Calculated properties

Formula	Space group	Method	ΔR between polarizations at 1064 nm [points]
Tm5S7	C2/m	r2SCAN+rVV10	35